DFT results

* 2×1-reconstructed (100) face of germanium with each row consisting of identically oriented OH–Ge–Ge–H dimers, band of the Ge-O stretch of O bonded to Ge and Hf (mixed with the Hf-O stretch of O bonded to Ge and Hf; motion of the slab's own bonds; the lower in wavenumber of 2 such; one mode per cell) at the reacting site after the step O-H* + Hf(NMe2)4 → O-Hf(NMe2)3* + HNMe2, supercell cross-section 1.3 nm²: GGA-PBEsol (remark: not checked against measurements; the product may have lower forms; rough, from few k-points) absolute IR intensity A per cell (E ∥ surface, both directions summed) 33 km/mol